Calculated properties

ZrSn3S8 (space group C2/m), sheet, 2 layers by r²SCAN+D3(BJ) => cleavage energy Ecl 0.3 J m⁻²